RPBE on rescaled PBEsol geometries gives a surface step running in the [010] direction on the (100) facet with aluminum termination of ruthenium aluminide (Pm-3m, cubic) (unreconstructed, one layer high, from the vicinal (301) surface with terraces 8.9 Å wide, lowest-energy edge termination in PBEsol at midway chemical potentials, whose least coordinated atom is Al with 6 neighbours, with 0.5 more Al atoms per period than the crystal and its terraces would have) (remark: such dipoles came out smaller than the few measured ones) a step dipole moment per repeat unit (positive when it reduces the work function) of -0.454 D.

r2SCAN+rVV10 on rescaled PBEsol geometries predicts that the step running along the [010] direction on the (100) facet of titanium nitride (Fm-3m, cubic) (unreconstructed, one layer high, from the vicinal (301) surface with terraces 6.3 Å wide) (remark: rough, as it depends on the slab's thickness; such dipoles came out smaller than the few measured ones) has a step dipole moment per repeat unit (positive when it reduces the work function) of -0.023 D.

RPBE on rescaled PBEsol geometries predicts that the A-B-A-B sequence of close-packed steps on the (0001)-oriented surface of ruthenium (P6₃/mmc, hexagonal) (unreconstructed, one layer high, from the vicinal (0 1 -1 12) surface with terraces 14.0 Å wide, mean of two alternating steps) (remark: such dipoles came out smaller than the few measured ones) has a step dipole moment per repeat unit (positive when it reduces the work function) of 0.181 D.

PBEsol predicts that a surface step running in the [011] direction on the (100) facet with aluminum termination of nickel monoaluminide (Pm-3m, cubic) (unreconstructed, one layer high, from the vicinal (6 -1 1) surface with terraces 12.2 Å wide, third lowest-energy edge termination in PBEsol at midway chemical potentials, whose least coordinated atom is Al with 4 neighbours, with 1 more Al atom per period than the crystal and its terraces would have) (remark: rough, as it depends on the slab's thickness; such dipoles came out smaller than the few measured ones) has a step dipole moment per repeat unit (positive when it reduces the work function) of -0.200 D.

RPBE on rescaled PBEsol geometries gives the step running along the [010] direction on the (100) facet of molybdenum (Im-3m, cubic) (unreconstructed, one layer high, from the vicinal (501) surface with terraces 7.8 Å wide) (remark: such dipoles came out smaller than the few measured ones) a step dipole moment per repeat unit (positive when it reduces the work function) of 0.010 D.

PBEsol gives the non-close-packed step running along [11-2] on the (111) surface of copper (Fm-3m, cubic) (unreconstructed, one layer high, from the vicinal (354) surface with terraces 10.1 Å wide) (remark: such dipoles came out smaller than the few measured ones) a step dipole moment per repeat unit (positive when it reduces the work function) of 0.278 D.

LDA on rescaled PBEsol geometries gives the B step (close-packed, with a triangular microfacet) on the (111) surface of CoSi2 (fluorite structure, unreconstructed, terrace ending in a whole Si-Co-Si layer, one layer high, from the vicinal (221) surface with terraces 10.8 Å wide, lowest-energy edge termination in PBEsol at midway chemical potentials, whose least coordinated atom is Co with 6 neighbours, stoichiometric) (remark: rough, as it depends on the slab's thickness; such dipoles came out smaller than the few measured ones) a step dipole moment per repeat unit (positive when it reduces the work function) of 0.116 D.